DFT results

LaYO2(O2) [Cm, No. 8] by Boltzmann equation in the hybrid HSE06 -> share of the lattice thermal conductivity that is tunnelling between modes at 300 K by the Boltzmann equation in HSE06 2.71 %, ratio of the best direction's lattice thermal conductivity to the worst's at 300 K by the Boltzmann equation in HSE06 1.38, lattice thermal conductivity in its worst direction at 300 K by the Boltzmann equation in HSE06 5.99 W/(m K), mean width of the phonons, as a share of their frequency, at 300 K by the Boltzmann equation in HSE06 2.14 %, mean lattice thermal conductivity in HSE06 at 300 K 7.4 W/(m K)
CaZn2As2 [P-3m1, No. 164] by Boltzmann equation in the hybrid HSE06 -> share of the lattice thermal conductivity that is tunnelling between modes at 300 K by the Boltzmann equation in HSE06 3.55 %, ratio of the best direction's lattice thermal conductivity to the worst's at 300 K by the Boltzmann equation in HSE06 1.51, lattice thermal conductivity in its worst direction at 300 K by the Boltzmann equation in HSE06 3.24 W/(m K), mean width of the phonons, as a share of their frequency, at 300 K by the Boltzmann equation in HSE06 2.05 %, mean lattice thermal conductivity at 300 K by the Boltzmann equation in HSE06 4.34 W/(m K), mean lattice thermal conductivity in HSE06 at 300 K in grains of 20 nm 2.01 W/(m K)